DFT results

gallium nitride [P6_3mc, No. 186], ordered alloy formed by replacing 1 out of every 8 Ga atoms with Al, wurtzite, charge-neutral Ga7AlN8 supercell, space group P3m1, (10-10)[-12-10] shear, other stress components relaxed by r²SCAN => separation of the gallium–nitrogen neighbours most extended by the load when sheared to 17.5% strain 2.000 Å, separation of the gallium–nitrogen neighbours most extended by the load when sheared to 21% strain 2.011 Å, separation of the gallium–nitrogen neighbours most extended by the load when sheared to 24.5% strain 2.021 Å, separation of the gallium–nitrogen neighbours most extended by the load when sheared to 28% strain 2.029 Å, separation of the gallium–nitrogen neighbours most extended by the load when sheared to 31.5% strain 2.037 Å